First-principles data

Within r2SCAN, BaAl₂Ge₂ in #62 is found to have a net magnetic moment μ of 0.00 μ_B/atom.
CeCo₃B₂ in #191 was studied in r2SCAN, where its net magnetic moment μ equals 0.00 μ_B/atom.
Y₄AlSe₂ in #166 was studied in r2SCAN (remark: the magnetic order is undecided), where its net magnetic moment μ equals 0.00 μ_B/atom.
Within r2SCAN, Gd₁₆Bi₁₅PO₄₈ in #146 (remark: the magnetic order is undecided) is found to have a net magnetic moment μ of 0.00 μ_B/atom.
Gd₂ZrO₅ in #62 was studied in r2SCAN (remark: the magnetic order is undecided), where its net magnetic moment μ equals 0.00 μ_B/atom.
Zr₅As₂Te₄ in #166 was studied in r²SCAN+rVV10, where its net magnetic moment μ equals 0.00 μ_B/atom.
Within HSEsol, PbSnTeSe in #160 is found to have a net magnetic moment μ of 0.00 μ_B/atom.
Lu₂IrGa₈ in #123 was studied in r2SCAN, where its net magnetic moment μ equals 0.00 μ_B/atom.
Within r2SCAN, Sr5Ga6O14 in Cmc21 is found to have a net magnetic moment μ of 0.00 μ_B/atom.
YAgPb in #189 was studied in r2SCAN, where its net magnetic moment μ equals 0.00 μ_B/atom.
Y₇RhZr₈N₁₆ in #2 was studied in PBEsol, where its net magnetic moment μ equals 0.00 μ_B/atom.
Within r²SCAN+rVV10, Pb₁₅NiS₄₈ in #1 is found to have a net magnetic moment μ of 0.00 μ_B/atom.
La₃Te₂S in #164 was studied in r2SCAN, where its net magnetic moment μ equals 0.00 μ_B/atom.
Within r2SCAN, CaLaGa3O7 in P21 is found to have a net magnetic moment μ of 0.00 μ_B/atom.
Within r2SCAN, LaYCu3 in Cmcm is found to have a net magnetic moment μ of 0.00 μ_B/atom.
GdCoAl5 in P4/mmm was studied in r2SCAN, where its net magnetic moment μ equals 0.00 μ_B/atom.
Ca₂AlF₇ in #62 was studied in r²SCAN+rVV10, where its net magnetic moment μ equals 0.00 μ_B/atom.
Bi₇ReSb₂₄Se₄₈ in #8 was studied in r²SCAN+rVV10 (remark: the magnetic order is undecided), where its net magnetic moment μ equals 0.03 μ_B/atom.
Within r2SCAN, Fe₃AuN in #221 is found to have a net magnetic moment μ of 1.63 μ_B/atom.
Within HSE06, HfW2O8 in C2/c is found to have a net magnetic moment μ of 0.00 μ_B/atom.
Within r2SCAN, YSc₅Pd₆ in #123 is found to have a net magnetic moment μ of 0.00 μ_B/atom.
MnRuSb₆ in #12 was studied in r2SCAN (remark: the magnetic order is undecided), where its net magnetic moment μ equals 0.38 μ_B/atom.
Ce₂Ni₅C₃ in #127 was studied in r2SCAN (remark: the magnetic order is undecided), where its net magnetic moment μ equals 0.17 μ_B/atom.
LaRh₃Pb₂ in #191 was studied in r2SCAN, where its net magnetic moment μ equals 0.00 μ_B/atom.